Formula	System	Theory	Remark	Shortest adsorbate–surface Cl–Cu distance (Cl of the adsorbate, Cu of the surface) [Å]	Nearest-neighbour distance from the molecule's Hf to inhibitor N [Å]	Height of the precursor Hf atom above the topmost heavy atom of the undisturbed layer [Å]	Q_Bader(adsorbate) [e]
bare Cu(111)	HfCl4 adsorbed on a full inhibitor layer of benzotriazole (bound by benzotriazole → C6H4N3* + ½ H2; 4.7 per nm²), less one molecule per cell,, 1.48 nm² cell	r²SCAN+rVV10	the inhibitors move aside, over an unknown barrier	2.54	2.25	-2.2	-0.06